First-principles data

According to r²SCAN, NaAlC4 (P42/nnm) has a formation energy per atom of 0.27 eV atom⁻¹.
According to r²SCAN, LiCa2Pt (Fm-3m) has a formation energy per atom of -0.54 eV atom⁻¹.
At the GGA-PBE level, Rb2LiBaCl5 (I4/mcm) shows a formation energy per atom of -2.13 eV atom⁻¹.
According to r²SCAN+U, CaNi2Cl6 (Fddd) has a formation energy per atom of -1.55 eV atom⁻¹.
In the lab, Tl2SiO3 (phase not stated) shows a formation enthalpy of -265 kcal/mol (298 K). According to r²SCAN+rVV10, Tl2SiO3 (C2/m) has a formation energy per atom of -1.83 eV atom⁻¹.
At the r²SCAN level, Co2Ge2Si (P-3m1) shows a formation energy per atom of -0.06 eV atom⁻¹.
According to r²SCAN, U3CS (Cm) has a formation energy per atom of -0.75 eV atom⁻¹.
At the r²SCAN+rVV10 level, Rb5Cd2Tl11 (Amm2) shows a formation energy per atom of -0.15 eV atom⁻¹.
According to r²SCAN, Nb4Ni3Os9 (P4/mmm) has a formation energy per atom of -0.14 eV atom⁻¹.
At the r²SCAN level, Sr2PdH2O2 (I4/mmm) shows a formation energy per atom of -1.66 eV atom⁻¹.
At the r²SCAN+rVV10 level, RbBiSb (C2/m) shows a formation energy per atom of -0.34 eV atom⁻¹.
At the r²SCAN level, SrAg6O8 (Pm-3) shows a formation energy per atom of -0.53 eV atom⁻¹.
At the r²SCAN+rVV10 level, La2CdS2I4 (R-3m) shows a formation energy per atom of -1.68 eV atom⁻¹.
At the r²SCAN+U level, CdZn2V6O12 (I-4) shows a formation energy per atom of -2.29 eV atom⁻¹.
At the r²SCAN level, Pb2MnO4 (P42/mbc) shows a formation energy per atom of -1.58 eV atom⁻¹.
At the r²SCAN+U level, Ba2CoGeO6 (C2) shows a formation energy per atom of -2.22 eV atom⁻¹.
As measured, Al2SiO5 (sillimanite, Pnma) has a formation enthalpy of -2585.8 kJ/mol (298.15 K). According to GGA-PBE, Al2SiO5 (C2/c) has a formation energy per atom of -2.81 eV atom⁻¹.
According to r²SCAN+rVV10, Rb3Y2Cl9 (P321) has a formation energy per atom of -2.55 eV atom⁻¹.
At the r²SCAN+U level, K2MnO3 (I212121) shows a formation energy per atom of -1.79 eV atom⁻¹.
According to r²SCAN, Li2TiV3O8 (R-3m) has a formation energy per atom of -2.75 eV atom⁻¹.
At the GGA-PBE level, NaBiS2 (R-3m) (no spin) shows a formation energy per atom of -0.76 eV atom⁻¹.
According to r²SCAN, Ca2Ir3Si (P63/mmc) has a formation energy per atom of -0.66 eV atom⁻¹.
According to GGA-PBE, LaRhSi (P4/nmm) has a formation energy per atom of -0.94 eV atom⁻¹.
At the GGA-PBE level, NaSr2RuO6 (P21/c) shows a formation energy per atom of -1.83 eV atom⁻¹.